DFT results

## VTaNbC3 (space group P4mm, no. 99)
SOGGA results
volume: 10.3 Å³ per atom

## RbIn4 (space group I4/mmm, no. 139)
optB88-vdW results
density of states within about 0.2 eV of the Fermi level: 0.365 states/eV per atom

## InAsS (space group P21/m)
LDA results
remark: without LO-TO splitting
top optical phonon: 283 cm⁻¹

## Hf4TiS6Se4 (space group P3m1), -0.5% uniaxial strain along [1-100]
HSE06+D3(BJ) results
theoretical band gap: 0.81 eV

## Au4SiP (space group R-3m, no. 166)
PBEsol results
volume: 17.8 Å³ per atom

## BaSnF6 (space group R-3m)
r2SCAN results
volume: 15.1 Å³ per atom

## AgPtCu (space group P4/nmm, no. 129)
HSE06 results
remark: without LO-TO splitting
top optical phonon: 228 cm⁻¹

## Hf3TaC4 (space group P4/mmm, no. 123)
PET-MAD-S 1.6 (machine-learned potential) results
bulk modulus: 229 GPa

## Ta2NbWS6 (space group R3, no. 146)
PBEsol results
bulk modulus: 155 GPa

## RuTaO4 (space group I4_1md, no. 109)
HSE06 results
remark: without LO-TO splitting
top optical phonon: 853 cm⁻¹

## Ag2ZnAsS4 (space group I-42m, no. 121), in the Cu2ZnAsS4 lattice
HSE06 results
theoretical band gap: 0.00 eV

## Mg6GaSn (space group P4/mmm, no. 123)
HSE06 results
bulk modulus: 45 GPa

## LaAuSeTe (space group R-3m, no. 166)
mBEEF results
volume: 31.6 Å³ per atom

## Ga3P2As (space group Pmm2, no. 25), in the In3P2As lattice
r2SCAN results
mean distance to the nearest neighbour: 2.566 Å
mean distance from the Ga site to its 4 nearest neighbours: 2.587 Å

## Zn2P2Se5S (space group P1)
r2SCAN+D3(BJ) results
mean electron mass: 0.22 electron masses

## TiIr (space group Cmmm, no. 65)
r2SCAN results
lowest optical phonon at the zone centre (negative if imaginary): 100.9 cm⁻¹